Crystal & Symmetry & System & Theory & Remark & Result \\
\hline
ordered Sn$_{0.25}$Ge$_{0.75}$O$_{2}$ & Cmmm & uniaxial [001] strain of -4.5% & r²SCAN+D3(BJ) & - & hole effective mass (harmonic mean over directions) 1.377 m0; E$_{strained}$ − E$_{unstrained}$ 30.80 meV per atom; axial stress under uniaxial loading (tensile positive) -22.38 GPa \\
half-Heusler PtHfGe & - & - & rSCAN & - & hole effective mass (harmonic mean over directions) 0.309 m0; Hill-averaged shear modulus G$_{H}$ 68.45 GPa; Young's modulus E in the Hill approximation 180.5 GPa; c$_{11}$ 230.2 GPa; c$_{12}$ 133.9 GPa \\
LaLuAl2O6 & Pmma & -2.4% biaxial strain in the (010) plane & PBE+D3(BJ) & doubtful & hole effective mass (harmonic mean over directions) 1.449 m0 \\
BiLiO$_{3}$ & R$\bar{3}$c & - & PBE & doubtful & hole effective mass (harmonic mean over directions) 0.713 m0 \\